We ran HSE12 on Zr2Sn2S7Se [Pm, no. 6] and found that its computed lowest direct bandgap is 1.210 eV.
When a (001)-oriented slab of NbGe (approximately 10 Å thick, with Mn on the outermost Nb sites) is calculated with PBEsol, the work function φ is 4.37 eV.
We ran HSE06 on the (100) surface of okayamalite (Ca2B2SiO7) (t_film = 7.1 Å) and found that its E_vac − E_VBM is 6.91 eV.
When In2Ga3Al2N7 [Cm] is calculated with LC-ωPBE, the computed largest Eg near the Fermi energy is 7.597 eV and the computed energy gap between occupied and unoccupied states is 7.597 eV.
We ran r2SCAN+D3(BJ)-ATM on a vanadium-on-titanium substitution in Li2Ag2TiS4 [I-42m, no. 121] (1/4 substitution) and found that its substitution energy E_sub is 1.87 eV.
When a germanium-on-silicon substitution (Ge_{Si}) in LaV2Si2C [P4/mmm, no. 123] (1/8 substitution) is calculated with r²SCAN, the cell length a is 4.076 Å, the unit-cell parameter c is 5.605 Å, the average distance from the dopant site to its 5 nearest neighbors is 2.585 Å and the ΔV_atom/V_atom is 0.474 %.
We ran HSE12 on Pt2AgS3 [P-3m1, no. 164] and found that its computed largest Eg near the Fermi energy is 1.391 eV and its computed energy gap between occupied and unoccupied states is 1.391 eV.
We ran r2SCAN+rVV10 on a 2D sheet of NiSe [P-3m1, no. 164] (1 monolayer) and found that its computed bandgap energy is 0.00 eV.
We ran LDA on a neutral Al-on-Sc antisite (site 3 of 3) in Sc3InAl2N6 [Cm] (36-atom cell, from the pure elements) (remark: doubtful: it includes the strain energy of another functional's geometry) and found that its formation enthalpy is 2.27 eV.
We ran r²SCAN on the (110) surface of Nb5Se4 [I4/m, no. 87] (t_film = 7.0 Å) (remark: doubtful: the average over energy may be far from the value at the Fermi level itself, and can even change the other way) and found that its electronic density of states near the Fermi level (within about 0.2 eV) is 0.715 states/eV per atom.
When the (100) surface of NaPSe3 [P-1] (17.6 Å film) is calculated with SG4, the E_vac − E_VBM is 5.42 eV.
We ran HSE06 on the (11-20) surface of ScInS2 [P63/mmc] (7.3 Å film) and found that its computed bandgap energy is 2.07 eV.
When a germanium-on-gallium substitution (GeGa) in Ga4NPAs2 [I-42m, no. 121] (1/16 substitution) is calculated with r2SCAN+rVV10, the computed largest Eg near the Fermi energy is 0.380 eV and the computed energy gap between occupied and unoccupied states is 0.000 eV.
When Tl substituting for In (next to 4 In and 3 Ni) in Pd3Ni3In14 [R3m] (1 in 28) is calculated with r2SCAN+SOC, the electronic density of states near the Fermi level (within about 0.4 eV) is 0.258 states/eV per atom.
We ran r²SCAN on the (110) surface of SnTe2 [Pa-3, no. 205] (t_film = 10.6 Å) and found that its electron affinity is 3.68 eV.
We ran MACE-MPA-0+D3(BJ) (machine-learned potential) on AgS2TaO7 [Cmcm] and found that its heat of formation is -1.70 eV per atom.